{"formula": "H interstitial in low-density amorphous InGaZnO4 (4.75 g/cm³)", "case": "168-atom supercell, sample 5", "xc": "DD-PBE0", "remark": "a learned potential made the glass; not checked against measurements", "E_CBM − ε(+1/-1) for the lowest-energy site at each q (hydride only at q = -1) [eV]": 0.16, "energy separation EC − ET for the +1/-1 transition between the lowest-energy sites of the two charge states [eV]": 0.27}
{"formula": "bare Ru(0001) surface", "case": "C atom (in C6H6N; bonded to H and 2 C, and to Ru of the surface; C-C 1.43 to 1.44 Å, C-surface Ru 2.17 Å; one of 3 alike) of the adsorbed product of the step aniline → NHPh* + H* (aniline dissociates at a bond to H), θ = 0.99 nm⁻²", "xc": "r2SCAN ΔSCF on r2SCAN+rVV10 geometries", "remark": "not checked against measurements; the product may have lower forms", "C 1s binding energy plus the adsorbate-free surface's work function, relative to the binding energy of C bonded to H and 2 C in aniline vapor with heavy neighbors 1.39 and 1.40 Å away [eV]": -0.61, "initial-state part of the C 1s shift (relative to C bonded to H and 2 C in gaseous aniline, 1.39 and 1.40 Å from its heavy neighbours, after adding the adsorbate-free surface's work function) [eV]": 2.01, "final-state (screening) part of the C 1s shift (relative to C bonded to H and 2 C in gaseous aniline, 1.39 and 1.40 Å from its heavy neighbours, after adding the adsorbate-free surface's work function) [eV]": -2.62}
{"formula": "α-cristobalite SiO2(101) with 4.9 F per nm²", "case": "etch step (*O)2SiF2 + HF(g) + H2O(g) → (*O)SiF3 + *OH + H2O(g) (HF breaking the Si-O back bond, with H2O as the proton's relay; once the site has reacted with 1 HF), 1.63 nm² cell", "xc": "HSE06-D3(BJ)//r2SCAN+rVV10", "remark": "not checked against measurements; a better way to the gas may need less", "desorption energy of the product molecule [eV]": 0.45}
{"formula": "diamond cubic silicon", "case": "Ca in an interstitial position, spin-polarized, total moment 0 μB at charge state +2 and 1 μB at charge state +1", "xc": "r2SCAN meta-GGA", "remark": "other motions may carry the capture; the carrier changes its orbital on the way; depends on the cell's size; such barriers missed their lab check, and real ones can be far lower", "Marcus barrier for electron capture in charge state +2 [eV]": 0.83}
{"formula": "first-order saddle point on the gas-phase potential energy surface for Si(OCH3)3(CH2CH2CH3) + C6H5OH → Si(OCH3)2(OC6H5)(CH2CH2CH3) + CH3OH", "case": "singlet path; second reactant: a molecular model of a phenolic hydroxyl; surface modeled: an oxidised carbon mask, or a resist", "xc": "ωB97X-D3(BJ)", "abs(ν_imag) [cm⁻¹]": 276, "Hirshfeld charge of the first reactant fragment [e]": 0.09}
{"formula": "reaction Al(N(CH3)2)(CH3)* → Al(CH3)* + N(CH3)2* on Mo(111)", "xc": "r2SCAN+rVV10//rev-vdW-DF2", "remark": "the same calculation in rev-vdW-DF2 missed its lab check", "barrier height from the adsorbed reactant to the transition state [eV]": 0.54}
{"formula": "t-HfO2 (P42/nmc)", "case": "+1% biaxial strain relative to the polar phase's (001) plane, lowest-energy orientation for this phase", "xc": "r2SCAN meta-GGA", "remark": "the same calculation in r2SCAN+rVV10 missed its lab check", "total energy relative to the ferroelectric orthorhombic (Pca2_1) film [meV per formula unit]": 85.0}
{"formula": "Ge(100)-(2×1):H with H–Ge–Ge–H dimers", "case": "Si atom (in C3H9Si; bonded to 3 C, and to Ge of the surface) of the adsorbed product of the step Ge-H* + SiMe3(NMe2) → Ge-SiMe3* + HNMe2, θ = 0.78 nm⁻²", "xc": "r2SCAN+rVV10", "remark": "the product may have lower forms", "bond distance R(Si–C) [Å]": 1.87, "silicon–germanium bond distance to the surface [Å]": 2.40, "height above the topmost non-hydrogen atom of the adsorbate-free surface [Å]": 2.3}
{"formula": "fluorosilicate glass (SiOF) with 7% F (modelled as Si36F8O68)", "case": "one HCl molecule, at one cell's bottleneck, in a ring of 11 Si and 11 O atoms, centred 1.74 Å from the nearest atom of the undisturbed glass, closest contact H to O 1.82 Å", "xc": "PBE0-D3(BJ) on r2SCAN+rVV10 geometries", "remark": "not checked against measurements; the glass is a bond-switching model", "permeation energy barrier ΔE_perm (top of the easiest pathway through the glass, with the free gas as zero) [eV]": 1.06, "migration barrier from the lowest-energy site to the highest saddle point on the most favorable path through the glass [eV]": 1.43}
{"formula": "alpha-Ga2O3", "sg": "R-3c", "case": "Na on Ga's site, charge -2, no free-carrier scattering, 1e20 defects/cm³, averaged over directions", "xc": "HSE06 (partly with r2SCAN force constants) + T-matrix and Boltzmann transport", "remark": "the same calculation in r2SCAN missed its lab check on dopants that give free carriers; the defect's scattering is probably a little low", "phonon thermal conductivity at 300 K with defect-induced force-constant changes but no mass difference [W/(m·K)]": 13.5}
{"formula": "acid-promoted hydrolysis of the Si–C linkage in Si(OH)3–CH2SiH3 (model compound for SiC or SiCO) with aqueous H3O⁺", "case": "extra explicit waters: 3, etchant: 1 M, mechanism: direct (no adduct), path: alternative to the lowest found", "xc": "LC-ωPBE-D3(BJ)/SMD//B3LYP-D4", "remark": "this method missed its lab check; probably too high, as the hydronium must stay beside the bond", "ΔG‡(25 °C, largest rise from reactants or any earlier minimum) [kJ/mol]": 165.8}